Task: estimate the r2SCAN on HSE06 geometries result for interstitial O in InGaZnO4 (space group P2/m) (Ga and Zn ordered in rows, charge +1, spin 1/2, about Cs symmetry, nucleus: O with 1 O at 1.31 Å, 1 Ga at 2.04 Å and 1 In at 2.31 Å, part of the defect and with the most spin) (remark: the state is in doubt).
Answer: net spin on the atom (in its Voronoi cell) 0.444 electrons

Q: What does r2SCAN-D4//ωB97X-D3(BJ) give for gaseous AsN (name: arsenic mononitride) (remark: this method's mean absolute error is over its lab check's limit)?
A: The vertical ionization energy is 11.17 eV.

Q: What does RPBE on rescaled rev-vdW-DF2 geometries give for I in place of one Ta atom 4.0 Å below the Al-terminated Al3Ta(110) surface (I relaxes off the site) (remark: the same calculation in rev-vdW-DF2 missed its lab check on pure metals; a host atom moved far off its site)?
A: The substitution energy (I taken from gaseous HI minus ½ H2, Ta returned to solid Ta) is 4.87 eV.

Q: What does optB88-vdW//rev-vdW-DF2 give for the reaction chain-C6* → CCCCC* + C* on Ru(10-15) (chain-C6: a chain of bare carbon atoms) (remark: not checked against measurements)?
A: The reaction energy (each species adsorbed separately) is 0.03 eV.

Q: What does RPBE//rev-vdW-DF2 give for the bond-breaking step that turns adsorbed Ti(NH3)I into adsorbed Ti(NH3) plus iodine adatom on N/Ti-terminated TiN(100) (remark: the top lies below the separated reactants or products)?
A: The activation barrier from the adsorbed reactant is 0.50 eV.

Q: What does PBE0-D3(BJ) give for the gas-phase reaction MoO2(acac)2 → MoO(acac)2 + O (acac: acetylacetonato)?
A: The Mo-O distance to the leaving ligand in the reactant is 1.675 Å, the total Wiberg-Mayer bond order to the leaving ligand is 1.86, the relaxed force constant of the bond that breaks is 818 N/m, the Bader charge on the leaving ligand in the reactant is -0.80 e and the electronic dissociation energy to unrelaxed fragments is 656 kJ/mol.

Task: estimate the r2SCAN+rVV10//rev-vdW-DF2 result for the reaction CH2CCHC(CH2)OH* → CH2CCHC(CH2)O* + H* on Sc/Si-terminated ScSi(010) (axes c < a < b) (remark: not checked against measurements).
Answer: reaction energy (each species adsorbed separately) -1.16 eV

Task: estimate the PBEsol on r2SCAN+rVV10 geometries result for a vacuum-separated HfO2 (100) slab containing 8 cation planes and constructed from the tetragonal structure (space group P42/nmc) (indexed on a 3.6 × 3.6 × 5.2 Å cell, with 1 × (O replaced by NH) on each face per 37 Å² cell) (remark: not checked against measurements; the film left that phase as it relaxed, and what it became depends on the search; rough, as the bare film leaves this phase).
Answer: energy change from the bare film (per O replaced by NH, taking up NH3 and giving off H2O, negative if favorable) 1.103 eV